compound	functional	unrelaxed work of separation [J/m²]	spacing [Å]	work function of the contact [eV]	change of vacuum level on adding the sheet [eV]
monolayer SnSe on TiSe2	r2SCAN+rVV10	0.393	3.099	5.516	-0.665